Calculated properties

We ran r2SCAN on the Ga-C pair (Ga_{Si}–C_{i}) in 4H-SiC (4H polytype, charge 0, Cs symmetry, atom: the defect's C, with 1 C, 2 Si and 1 Ga as neighbours) and found that its single-atom (Einstein) wavenumber (stiffest axis, with all other atoms held) is 1353 cm-1, its single-atom (Einstein) wavenumber (middle axis, with all other atoms held) is 533 cm-1 and its single-atom (Einstein) wavenumber (softest axis, with all other atoms held) is 429 cm-1. We ran HSE06 at r2SCAN's lattice on the Si-vacancy pair (Si_{Al}–V_{La}) in rhombohedral LaAlO3 (space group #167) (charge -2, C1 symmetry, atom: the defect's Si, with 6 O as neighbours) and found that its single-atom (Einstein) wavenumber (stiffest axis, with all other atoms held) is 508 cm-1. When Cl on Se's site next to a vacancy of W in 2H-WSe2 (space group P63/mmc) (2H polytype, at the measured lattice, charge 0, C1 but nearly Cs symmetry, atom: the defect's Cl, with 2 W as neighbours) is calculated with HSE06 (remark: the ground state's spin is unsure), the single-atom (Einstein) wavenumber (stiffest axis, with all other atoms held) is 293 cm-1. We ran RPBE at r2SCAN's lattice on the C-O pair (C_{N}–O_{N}) in BN (space group #216) (charge +1, C1 but nearly Cs symmetry, atom: the defect's C, with 4 B as neighbours) and found that its single-atom (Einstein) wavenumber (stiffest axis, with all other atoms held, 96-site cell, one k-point) is 978 cm-1. We ran r2SCAN on the Si-F pair (Si_{Zr}–F_{i}) in monoclinic ZrO2 (charge -1, C1 symmetry, atom: the defect's Si, with 1 F, 3 O and 1 Zr as neighbours) and found that its single-atom (Einstein) wavenumber (stiffest axis, with all other atoms held) is 778 cm-1, its single-atom (Einstein) wavenumber (middle axis, with all other atoms held) is 717 cm-1 and its single-atom (Einstein) wavenumber (softest axis, with all other atoms held) is 638 cm-1. When the P-Se pair (P_{In}–Se_{P}) in zinc-blende InP (charge +1, C3v symmetry, atom: the defect's P, with 3 P as neighbours) is calculated with r2SCAN, the single-atom (Einstein) wavenumber (stiffest axis, with all other atoms held) is 296 cm-1, the single-atom (Einstein) wavenumber (middle axis, with all other atoms held) is 296 cm-1 and the single-atom (Einstein) wavenumber (softest axis, with all other atoms held) is 258 cm-1. We ran HSE06 at r2SCAN's lattice on the Si-vacancy pair (Si_{Al}–V_{O}) in θ-Al2O3 (charge 0, at a 3-fold site of O, C1 symmetry, atom: the defect's Si, with 3 O and 1 Al as neighbours) and found that its single-atom (Einstein) wavenumber (stiffest axis, with all other atoms held) is 542 cm-1. We ran r2SCAN on the Si-F pair (Si_{Ge}–F_{i}) in diamond-cubic Ge (at the measured lattice, charge -1, C3v symmetry, atom: the defect's F, with 1 Si and 9 Ge as neighbours) (remark: the cell may be too small; may depend on the cell's size and k-points) and found that its single-atom (Einstein) wavenumber (stiffest axis, with all other atoms held) is 379 cm-1, its single-atom (Einstein) wavenumber (middle axis, with all other atoms held) is 253 cm-1 and its single-atom (Einstein) wavenumber (softest axis, with all other atoms held) is 252 cm-1. We ran r2SCAN on the Al-Si pair (Al_{Ga}–Si_{Ga}) in hexagonal GaN (charge +1, Cs symmetry, atom: the defect's Al, with 4 N as neighbours) (remark: further local modes may be missing) and found that its single-atom (Einstein) wavenumber (stiffest axis, with all other atoms held) is 477 cm-1, its single-atom (Einstein) wavenumber (middle axis, with all other atoms held) is 460 cm-1 and its single-atom (Einstein) wavenumber (softest axis, with all other atoms held) is 432 cm-1. We ran HSE06 at r2SCAN's lattice on the C-Ti pair (C_{N}–Ti_{Al}) in w-AlN (charge 0, C3v symmetry, atom: the defect's C, with 1 Ti and 3 Al as neighbours) and found that its single-atom (Einstein) wavenumber (stiffest axis, with all other atoms held) is 774 cm-1. When the C-Re pair (C_{S}–Re_{Mo}) in molybdenite (MoS2) (space group #194) (2H polytype, at the measured lattice, charge -1, Cs symmetry, atom: the defect's C, with 1 Re and 2 Mo as neighbours) is calculated with r2SCAN, the single-atom (Einstein) wavenumber (stiffest axis, with all other atoms held) is 619 cm-1, the single-atom (Einstein) wavenumber (middle axis, with all other atoms held) is 585 cm-1 and the single-atom (Einstein) wavenumber (softest axis, with all other atoms held) is 563 cm-1. We ran r2SCAN on the Be-Si pair (Be_{Ga}–Si_{Ga}) in zinc-blende GaAs (charge 0, Cs symmetry, atom: the defect's Be, with 4 As as neighbours) and found that its single-atom (Einstein) wavenumber (stiffest axis, with all other atoms held) is 468 cm-1, its single-atom (Einstein) wavenumber (middle axis, with all other atoms held) is 455 cm-1 and its single-atom (Einstein) wavenumber (softest axis, with all other atoms held) is 421 cm-1. When interstitial O next to interstitial O in HfZrO4 (space group Pc) (polar orthorhombic phase, Hf and Zr in alternate (001) planes, charge 0, at a 3-fold site of O, C1 symmetry, atom: the other of the defect's two O, with 1 O, 2 Zr and 1 Hf as neighbours) is calculated with r2SCAN (remark: the structure may be metastable in r2SCAN), the single-atom (Einstein) wavenumber (stiffest axis, with all other atoms held) is 698 cm-1, the single-atom (Einstein) wavenumber (middle axis, with all other atoms held) is 541 cm-1 and the single-atom (Einstein) wavenumber (softest axis, with all other atoms held) is 299 cm-1. When Al on La's site next to Ge on La's site in hexagonal La2O3 (space group P-3m1) (charge -3, at a 4-fold site of O, C1 symmetry, atom: the defect's Al, with 4 O as neighbours) is calculated with r2SCAN, the single-atom (Einstein) wavenumber (stiffest axis, with all other atoms held) is 552 cm-1, the single-atom (Einstein) wavenumber (middle axis, with all other atoms held) is 495 cm-1 and the single-atom (Einstein) wavenumber (softest axis, with all other atoms held) is 449 cm-1. We ran r2SCAN on the Si-vacancy pair (Si_{Al}–V_{Al}) in cubic AlAs (charge 0, Cs symmetry, atom: the defect's Si, with 4 As as neighbours) (remark: the ground state's spin is unsure) and found that its single-atom (Einstein) wavenumber (stiffest axis, with all other atoms held) is 361 cm-1, its single-atom (Einstein) wavenumber (middle axis, with all other atoms held) is 329 cm-1, its single-atom (Einstein) wavenumber (softest axis, with all other atoms held) is 329 cm-1 and its single-atom (Einstein) wavenumber (stiffest axis, with all other atoms held, 64-site cell, one k-point) is 360 cm-1. We ran r2SCAN on Cl on Se's site next to In on Zn's site in zinc-blende ZnSe (space group F-43m) (charge 0, Cs symmetry, atom: the defect's Cl, with 2 Zn and 1 In as neighbours) (remark: the structure may be metastable in r2SCAN) and found that its single-atom (Einstein) wavenumber (stiffest axis, with all other atoms held) is 238 cm-1, its single-atom (Einstein) wavenumber (middle axis, with all other atoms held) is 183 cm-1 and its single-atom (Einstein) wavenumber (softest axis, with all other atoms held) is 88 cm-1. When Ge on In's site next to Si on In's site in bixbyite In2O3 (space group Ia-3) (charge +2, C1 symmetry, atom: the defect's Si, with 4 O as neighbours) is calculated with r2SCAN, the single-atom (Einstein) wavenumber (stiffest axis, with all other atoms held) is 580 cm-1, the single-atom (Einstein) wavenumber (middle axis, with all other atoms held) is 562 cm-1 and the single-atom (Einstein) wavenumber (softest axis, with all other atoms held) is 536 cm-1. We ran r2SCAN on Al on Zn's site next to Na on Zn's site in wurtzite ZnO (space group P63mc) (charge 0, C1 symmetry, atom: the defect's Al, with 4 O as neighbours) and found that its single-atom (Einstein) wavenumber (stiffest axis, with all other atoms held) is 541 cm-1, its single-atom (Einstein) wavenumber (middle axis, with all other atoms held) is 498 cm-1 and its single-atom (Einstein) wavenumber (softest axis, with all other atoms held) is 487 cm-1. When the Al-O pair (Al_{Ga}–O_{i}) in InGaZnO4 (space group #10) (Ga and Zn ordered in rows, charge -2, C1 symmetry, atom: the defect's Al, with 5 O as neighbours) is calculated with r2SCAN (remark: the structure may be metastable in r2SCAN), the single-atom (Einstein) wavenumber (stiffest axis, with all other atoms held) is 558 cm-1, the single-atom (Einstein) wavenumber (middle axis, with all other atoms held) is 507 cm-1 and the single-atom (Einstein) wavenumber (softest axis, with all other atoms held) is 369 cm-1. We ran r2SCAN on Si on As's site next to interstitial H in cubic BAs (space group F-43m) (charge 0, Cs symmetry, atom: the defect's H, with 1 B and 1 Si as neighbours) and found that its single-atom (Einstein) wavenumber (stiffest axis, with all other atoms held) is 2556 cm-1, its single-atom (Einstein) wavenumber (middle axis, with all other atoms held) is 900 cm-1 and its single-atom (Einstein) wavenumber (softest axis, with all other atoms held) is 425 cm-1. We ran r2SCAN on a S-on-Sb substitution (S_{Sb}) in zinc-blende GaSb (charge +1, Td symmetry, atom: the defect's S, with 4 Ga as neighbours) and found that its single-atom (Einstein) wavenumber (stiffest axis, with all other atoms held) is 202 cm-1, its single-atom (Einstein) wavenumber (middle axis, with all other atoms held) is 201 cm-1 and its single-atom (Einstein) wavenumber (softest axis, with all other atoms held) is 200 cm-1. We ran r2SCAN on the Be-vacancy pair (Be_{Ga}–V_{As}) in CuAu-type In0.5Ga0.5As (In and Ga in alternate (001) planes (the real alloy is mostly random), charge 0, Cs symmetry, atom: the defect's Be, with 3 As as neighbours) and found that its single-atom (Einstein) wavenumber (stiffest axis, with all other atoms held) is 517 cm-1, its single-atom (Einstein) wavenumber (middle axis, with all other atoms held) is 503 cm-1 and its single-atom (Einstein) wavenumber (softest axis, with all other atoms held) is 287 cm-1. When the Al-H pair (Al_{Ti}–H_{i}) in rutile TiO2 (charge 0, C1 symmetry, atom: the defect's H, with 1 O and 1 Ti as neighbours) is calculated with r2SCAN (remark: the perfect host has unstable modes in r2SCAN), the single-atom (Einstein) wavenumber (stiffest axis, with all other atoms held) is 3451 cm-1, the single-atom (Einstein) wavenumber (middle axis, with all other atoms held) is 1042 cm-1 and the single-atom (Einstein) wavenumber (softest axis, with all other atoms held) is 751 cm-1. We ran r2SCAN on the N-N pair (N_{O}–N_{O}) in bixbyite Sc2O3 (charge +2, C2 symmetry, atom: one of the defect's two N, with 1 N and 3 Sc as neighbours) and found that its single-atom (Einstein) wavenumber (stiffest axis, with all other atoms held) is 1047 cm-1, its single-atom (Einstein) wavenumber (middle axis, with all other atoms held) is 438 cm-1 and its single-atom (Einstein) wavenumber (softest axis, with all other atoms held) is 270 cm-1.